Calculated properties

Y₃ZnIn₂(1 1 0) (P4/mmm, tetragonal) by DFT-r2SCAN -> workfunction 3.7 eV
V₂Mo₂C₃(1 0 1) (C2/m, monoclinic) by DFT-r2SCAN -> workfunction 4.3 eV
NiB (Cmcm), (130) surface, no spin by DFT-r2SCAN -> workfunction 5.3 eV
MnFeCo2 (P4/mmm), (221) surface by DFT-r2SCAN -> workfunction 4.2 eV
Ta5Mn4Ru (P4/mmm), (111) surface, no spin by DFT-r2SCAN -> workfunction 4.5 eV
Y3Rh (Pnma), (010) surface by DFT-r2SCAN -> workfunction 2.9 eV
HfWSi(0 0 1) (Pnma, orthorhombic) by DFT-r2SCAN -> workfunction 4.3 eV
GdNi₂P₂(1 0 3) (I4/mmm, tetragonal) by DFT-r2SCAN -> workfunction 3.9 eV
W2Al (I4/mmm), (105) surface by DFT-r2SCAN -> workfunction 4.4 eV
ScMgIn (P-62m), (30-31) surface by DFT-r2SCAN -> workfunction 3.9 eV
LaAg₂Al₃(20-21) (P6/mmm, hexagonal) by DFT-r2SCAN -> workfunction 3.8 eV
IrAg8 (I4/mmm), (301) surface by DFT-r2SCAN -> workfunction 4.6 eV
HfCo₂B₂(1 1 4) (I4/mmm, tetragonal), no spin by DFT-r2SCAN -> workfunction 4.3 eV
NbNi(1 3 0) (Cmcm, orthorhombic), no spin by DFT-r2SCAN -> workfunction 4.3 eV
Mg₄Rh₃Au(11-20) (R-3m, rhombohedral) by DFT-r2SCAN -> workfunction 4.2 eV
ErIrIn(10-10) (P-62m, hexagonal) by DFT-r2SCAN -> workfunction 3.4 eV